First-principles data

Task: estimate the r²SCAN result for a BaCa2Al2Si2(001) slab in Immm, orthorhombic.
Answer: adsorption energy of whole H2 in r2SCAN -0.07 eV

Task: estimate the r²SCAN result for a rocksalt strontium monotelluride(100) slab.
Answer: adsorption energy of whole H2 in r2SCAN -0.08 eV

Task: estimate the r²SCAN result for a rocksalt hafnium(III) nitride(100) slab.
Answer: adsorption energy of whole H2 in r2SCAN -0.14 eV

Q: What does r²SCAN give for a ZrFe2Si2(001) slab in I4/mmm, tetragonal?
A: The adsorption energy of whole H2 in r2SCAN is -0.32 eV.

Q: What does r²SCAN give for a MgAl2SiN4(102) slab in I-42m, tetragonal?
A: The adsorption energy of whole H2 in r2SCAN is -0.22 eV.

Q: What does r²SCAN give for a cadmium(II) phosphate(011) slab in P21/c, monoclinic?
A: The adsorption energy of whole H2 in r2SCAN is -0.18 eV.

Q: What does r²SCAN give for an InZr3N2(10-10) slab in P63/mmc, hexagonal?
A: The adsorption energy of whole H2 in r2SCAN is -0.23 eV.

Q: What does r²SCAN give for a Rb2Gd2Sb2Se9(10-1) slab in C2/m, monoclinic?
A: The adsorption energy of whole H2 in r2SCAN is -0.07 eV.